Calculated properties

HfPdAgGa in F4̄3m, #216; PET-OMat-S (machine-learned potential); lowest zone-center optical phonon frequency (negative if imaginary) 98.96 1/cm
CsRb₃TeHI in Imm2, #44; DFT-PBEsol; lowest zone-center optical phonon frequency (negative if imaginary) 30.88 1/cm; average high-frequency dielectric constant 3.574; mean long-wavelength refractive index 1.891
Mg₂La₃In in P4/mmm, #123; SevenNet-0 (machine-learned potential); lowest zone-center optical phonon frequency (negative if imaginary) 46.07 1/cm
WNi₃Mg₂ in P4/mmm, #123; DFT-HSE06; lowest zone-center optical phonon frequency (negative if imaginary) 93.07 1/cm
ordered Cs₀.₅Rb₀.₅KAuSb in Pm, #6, (001) plane strained biaxially by -1.5%, remaining dimensions unchanged; DFT-r2SCAN; lowest zone-center optical phonon frequency (negative if imaginary) 34.68 1/cm; average high-frequency dielectric constant 6.646; mean long-wavelength refractive index 2.578
Sr₂HfS₄ in Pbam, #55, uniaxial [010] strain of -1%; DFT-PBEsol; lowest zone-center optical phonon frequency (negative if imaginary) 19.81 1/cm
Pd2Tl3 in P-3m1, -2.4% biaxial strain in the (10-10) plane; PET-OMat-S (machine-learned potential); lowest zone-center optical phonon frequency (negative if imaginary) 42.27 1/cm
Sc3Se2S in Immm, +1% uniaxial strain along [001]; DFT-HSE06; lowest zone-center optical phonon frequency (negative if imaginary) 95.35 1/cm
Al₂WO₆ in P3̄1m, #162; DFT-r2SCAN; lowest zone-center optical phonon frequency (negative if imaginary) 263.4 1/cm; average high-frequency dielectric constant 4.840; mean long-wavelength refractive index 2.200; signed birefringence (nε − nω) 0.160
TiWVC₃ in P3m1, #156, (101̄0) in-plane biaxial strain of +0.5%; DFT-r2SCAN; lowest zone-center optical phonon frequency (negative if imaginary) 100.1 1/cm
NiAgIn4 in P4/mmm; DFT-HSE06; lowest zone-center optical phonon frequency (negative if imaginary) 69.51 1/cm
HfSe in P6₃/mmc, #194, constrained to the TiSe lattice; MACE-MPA-0 (machine-learned potential); lowest zone-center optical phonon frequency (negative if imaginary) 141.5 1/cm
BaTeF6 in C2/m, on the lattice of SrTeF6; DFT-HSE06; lowest zone-center optical phonon frequency (negative if imaginary) -106.8 1/cm
ordered In₀.₂Al₀.₈Sb₀.₆As₀.₄ in I4̄m2, #119; DFT-HSE06; lowest zone-center optical phonon frequency (negative if imaginary) 52.05 1/cm
Rb₄BiAsSb₄ in Fmm2, #42; DFT-r2SCAN; lowest zone-center optical phonon frequency (negative if imaginary) 21.82 1/cm
ordered Cd₀.₂₅Hg₀.₇₅Te in R3m, #160, under 0.5 GPa; Stillinger-Weber (force field); lowest zone-center optical phonon frequency (negative if imaginary) 27.25 1/cm